compound & space group & case & method & surface energy γ [J/m2] \\
\hline
(110) AgCu2PS4 surface & No. 31 & outermost layer AgS, subsurface CuS & r²SCAN & 0.23 \\
(100) ErIrSi surface & No. 62 & outermost layer a half layer of Er, subsurface Ir & r²SCAN & 1.83 \\
Nd2BiN & P4/nmm & (100) surface, ending in Nd2BiN over Nd2BiN & r2SCAN+rVV10 & 1.12 \\
Yb2Ge & Pnma & (001) surface, ending in Yb over Ge & r²SCAN & 1.17 \\
Sc3GaN & Pm-3m & (110) surface, ending in half a plane of Sc over ScGaN & r²SCAN & 1.82 \\
(0001) Hf2N2S surface & No. 164 & outermost layer a half layer of S, subsurface Hf & r²SCAN & 1.14 \\
(201) CoTi2S4 surface & No. 12 & outermost layer S, subsurface Ti, S and Co & r²SCAN & 0.56 \\
(1-13) Li4TeO5 surface & No. 2 & outermost layer Li4TeO5, subsurface Li4TeO5 & r²SCAN & 1.10 \\
(100) Ba3Zn4Ge4 surface & No. 71 & outermost layer Ba3Zn4Ge4, subsurface Ba3Zn4Ge4 & r²SCAN & 0.86 \\
YbCu4Cd & F-43m & (100) surface, ending in half a plane of Cd over 2 Cu & r²SCAN & 1.43 \\
SrBPO5 & P3121 & (10-10) surface, ending in O (out of SrPO) over O, SrP (out of SrPO) and O & r²SCAN & 0.69 \\
(010) BiMg2VO6 surface & No. 63 & outermost layer 2 O, subsurface V & r²SCAN & 1.17 \\